Simulation summary

Formula; Space group; Method; Computed smallest direct gap [eV]
Mg₃SSe₂; #71; HISS; 3.409